Calculated properties

Ni5Si3 in Cmmm, #65 by DFT-r2SCAN -> interband imaginary permittivity ε″ at 3 eV 10, interband imaginary permittivity ε″ at 5 eV 9.2
SrTe3 in P4/mmm, #123 by r2SCAN+rVV10 -> interband imaginary permittivity ε″ at 3 eV 1.2, interband imaginary permittivity ε″ at 5 eV 3.9
NaNpPd2P2 in P-3m1, #164 by DFT-r2SCAN -> Na-site Vzz -0.55 ×10²¹ V/m², sodium electric field gradient (EFG) asymmetry parameter 0.00, magnitude of e²qQ/h at the Na site 1.37 MHz, highest nuclear quadrupole resonance frequency of sodium 0.686 MHz
V6MoCr5 in Cmmm, #65 by DFT-r2SCAN -> ωp 5.21 eV, r.m.s. Fermi speed 3.62 ×10⁵ m/s, λ × ρ0 7.32 ×10⁻¹⁶ Ω m², min. plasma freq. 4.75 eV, largest principal plasma frequency 6.01 eV, ρλ product along the best axis 5.50 ×10⁻¹⁶ Ω m²
C6H18Cl2MnN18O4 in P3, #143 by r2SCAN+rVV10 -> formation energy from the elements -0.09 eV per atom
MnCoP in Pnma, #62 by DFT-r2SCAN -> σ_abs/V for a small spherical nanoparticle in water at λ = 400–700 nm 13 μm²/μm³, σ_abs/V for a small spherical nanoparticle in water at λ = 700–1350 nm 3.8 μm²/μm³
BaLa2S4 in Pnma, #62 by r2SCAN+rVV10 -> volume per atom 27.7 Å^3/atom
SnP2O3Cl8 in P-1, #2 by r2SCAN+rVV10 shifted to the HSE06 gap -> n∞ 1.72, clamped-ion dielectric permittivity ε(∞) 2.95, index of refraction at 589 nm 1.74, long-wavelength Δn 0.031, optical birefringence at 589 nm 0.034, constringence 42
MgRhIrAl in F-43m, #216 by DFT-r2SCAN -> shear modulus G 110 GPa, tensile modulus 277 GPa, Poisson ratio 0.26, ρ_calc 10.4 g/cm^3, B 190 GPa, A^U 0.01
Y2VPt3Ge4 in P-4m2, #115 by DFT-r2SCAN -> formation energy from the elements -0.88 eV per atom
SrRhIrSn2 in P4/nmm, #129 by DFT-r2SCAN -> mean Sr Bader volume 18.6 Å^3, mean Rh Bader volume 22.8 Å^3, mean Ir Bader volume 28.0 Å^3, mean Sn Bader volume 20.9 Å^3
BaSrS2 in P63/mmc, #194 by r2SCAN+rVV10 -> E_above_hull 36 meV per atom, cohesive energy per atom 5.01 eV per atom, ρ_calc 4.06 g/cm^3
AuGe13Si17P in P1 by DFT-r2SCAN -> Si 3p orbital occupancy per atom 2.7, band center ε_3p − EF of occupied Si states -4.09 eV, P 3p orbital occupancy per atom 3.7, band center ε_3p − EF of occupied P states -4.38 eV
Y8Sn5Sb in I-4, #82 by DFT-r2SCAN -> B0 64 GPa
NaYCdF6 in P3, #143 by DFT-r2SCAN -> electron effective mass 0.61 m0
Nb3Mo2Mn in Cmmm, #65 by DFT-r2SCAN -> largest local spin moment inside an integration sphere 2.95 Bohr magnetons